| Crystal | Symmetry | Case | Method | Result |
|---|---|---|---|---|
| LiMgBN$_{2}$ | I$\bar{4}$m2 | (100)-oriented surface, 11.3 Å thick layer | DFT (PBEsol) | calculated minimum vertical band gap 2.535 eV |
| CsCl$_{2}$ | I4/mmm | neutral interstitial H, calculated in a cell of 30 atoms | r2SCAN+D4 | net magnetic moment of the simulation cell (spin only) 1 μB; maximum local spin moment 0.891 μB |